DFT results

| crystal | system | theory | remark | result |
|---|---|---|---|---|
| sublimation 1/2 Mg2(thd)2(dmamp)2(s) → MgC17H33NO3(g) | molecular solid crystallizing in P-1, primitive cell containing 1 formula unit | r2SCAN+rVV10//rev-vdW-DF2 | the same calculation in rev-vdW-DF2 missed its lab check on differences between like compounds | electronic sublimation energy (no vibrational corrections) 218.6 kJ/mol; Δ_subH at 298 K (approximated by static Δ_subE − 2RT) 213.6 kJ/mol |
| free pair of neutral potassium and gold atoms | lowest state found, referenced to the free atoms | scalar-relativistic MP2 | not checked against measurements | pair interaction energy at an interatomic distance of 0.4 Å 4013.0 eV; pair interaction energy at an interatomic distance of 0.45 Å 2838.1 eV; pair interaction energy at an interatomic distance of 0.6 Å 1158.7 eV; pair interaction energy at an interatomic distance of 0.7 Å 679.0 eV; pair interaction energy at an interatomic distance of 0.8 Å 403.1 eV; pair interaction energy at an interatomic distance of 0.9 Å 245.9 eV |
| initially bare bixbyite In2O3(111), after replacing 5.1 O per nm² by S | 1.78 nm^2 surface supercell | HSE06//r2SCAN+rVV10 | - | change in vacuum level on surface modification, aligned to the potential in the slab interior 0.86 eV |
| Si–O bond cleavage in Si(OH)F2-OSiH3 (SiO2 cluster model) by acetic acid in aqueous solution | with 3 extra explicit water molecules and 1 M etchant, via an associative route other than the lowest route identified | r2SCAN-D4/SMD//B3LYP-D4 | this method missed its lab check | overall free-energy barrier ΔG‡ (25 °C, largest climb from the reactants or any earlier minimum) 72.3 kJ/mol |
| α-cristobalite SiO2(101) with 4.9 single silanols per nm² | Cl atom (in Cl3H2HfO3Si; bonded to Hf; one of 3 alike) of the adsorbed product of the step Si-O-H* + HfCl4 → Si-O-HfCl3* + HCl (earlier: SiCl4 binds at O-H and loses Cl as HCl, then H2O replaces the grafted group's Cl with OH, releasing HCl (three times)), coverage 0.61 per nm² | HSE06 ΔSCF on r2SCAN+rVV10 geometries | not checked against measurements; the product may have lower forms | Cl 2p3/2 BE shift (reference: Cl attached to Hf in HfCl4 vapor) -1.58 eV |
| amorphous indium gallium zinc oxide with an atomic ratio of In:Ga:Zn = 3:1:1 | O atom (neighbours Zn at 1.98 Å (which has 4 O), In at 2.11 Å (5 O), In at 2.18 Å (6 O), Zn at 2.29 Å (5 O); 2.94 Å from the defect) at an O vacancy (charge +1; the missing O was bonded to 3 In; nearest metals In at 2.0 Å, In at 2.1 Å, In at 2.3 Å, In at 3.3 Å and Ga at 3.6 Å) | LAK on r2SCAN geometries | a learned potential made the glass; it may ionize in a larger cell; this form is never the stable one in HSE06 | s-like net spin within the atom's PAW radius 0.007 electrons; p-orbital spin population in the atom's PAW sphere 0.044 electrons |
| fluorinated monoclinic HfO2(-111), with 18.3 F per nm² | ligand transfer F* + SiCl4 → Cl* + SiFCl3, which hands Cl to a top Hf atom (originally bonded to 5 F and 3 O), 1.31 nm² cell | RPBE//r2SCAN+rVV10 | r2SCAN+rVV10 missed its lab check on barriers; other bonds change too; the product has a lower form; the starting site has a lower form; the surface is metastable, as it has a lower form | E_a,overall (largest rise from any state to a later one, incl. desorption) 1.97 eV |
| the gas-phase oxidative addition Rh(MeCp) + SiH2Cl2 → RhH(SiHCl2)(MeCp) | - | ωB97X-D3(BJ) | - | ΔS_rxn at 298 K and 1 bar -186.1 J/(mol K); reaction zero-point energy change ΔE_ZPE 5.5 kJ/mol |
| monoclinic (P21/c) ZrO2 with Te on 3.12% of the cation sites | stress-free, one quasi-random Zr31TeO64 cell | PBEsol | not checked against measurements | energy relative to the polar orthorhombic Pca2_1 phase -53.7 meV per formula unit |
| the gas-phase dissociative ionization e⁻ + SiCl(NCO) → SiCl + NCO⁺ + 2 e⁻ | - | r2SCAN-D4//ωB97X-D3(BJ) | not checked against measurements | thermochemical reaction threshold ΔE(0 K) 16.35 eV |
| bare (0001) face of ruthenium | reaction Ru(tmm)(CO)3 → C7H5O3Ru* + H* (by C-H scission; Ru(tmm)(CO)3 = tricarbonyl(trimethylenemethane)ruthenium) at a full inhibitor layer of HCOOH (bound by HCOOH → CHO2* + ½ H2; 7.6 per nm²), 1.57 nm² surface unit cell, gas-phase pressure of 10 Pa | transition-state theory on rev-vdW-DF2//r2SCAN+rVV10 | not checked against measurements; a higher saddle may lie on the way; an unconfirmed saddle; the inhibitors move aside, over an unknown barrier; with estimated vibrations | log10 of the rate constant from the adsorbed state in s⁻¹ at 250 °C -17.0 |
| polar orthorhombic HfO2 (space group Pca2_1) with 3.12% of the cations replaced by Gd and 3.12% by Nb | zero stress, single Hf30GdNbO64 SQS, homogeneous polarization switching via Pbcm, O ions crossing the cation planes | r2SCAN | not checked against measurements | ΔE_sw (switching barrier) 174.5 meV per formula unit; reaction energy of polarization switching, E_final − E_initial, without dopant rearrangement 0.7 meV per formula unit; P_s = ΔP/2 along the c axis 69.2 μC/cm2 |